{"compound": "W (110), bare", "system": "bis(cyclopentadienyl)dimethylhafnium adsorbed on a full inhibitor layer of butanethiol (bound by BuSH → C4H9* + S* + ½ H2; 2.7 per nm²), less one molecule per cell,, 1.48 nm² supercell", "method": "transition-state theory on optB88-vdW//r2SCAN+rVV10", "remark": "not checked against measurements; with estimated vibrations", "Arrhenius activation energy of molecular desorption (250 °C) [eV]": 1.54, "log10 of the rate constant of molecular desorption in s⁻¹ (150 °C)": 2.5, "log10 of the rate constant of molecular desorption in s⁻¹ (250 °C)": 6.0, "log10 of the rate constant of molecular desorption in s⁻¹ (350 °C)": 8.4}